Calculations on AlGaIn2O6 (#146) (-3% biaxial strain in the (0001) plane) with DFT (PBE) yield a lowest zone-center optical phonon frequency (negative if imaginary) of 141.2 1/cm, a ⟨ε_∞⟩ of 4.318, a n_∞ (orientational average) of 2.078 and a Δn (n_e − n_o) of -0.037.

With PET-OMAD-S (machine-learned potential), we obtain for CaHfLi2Sn4 (P4/mmm) a lowest zone-center optical phonon frequency (negative if imaginary) of 56.58 1/cm.

With DFT (LDA), we obtain for zinc-blende GaSb (#216) (-3% uniaxial strain along [111]) a lowest zone-center optical phonon frequency (negative if imaginary) of 229.9 1/cm.

With DFT (PBE), we obtain for NiSi (#198) (on the lattice of IrSi) a lowest zone-center optical phonon frequency (negative if imaginary) of 72.80 1/cm.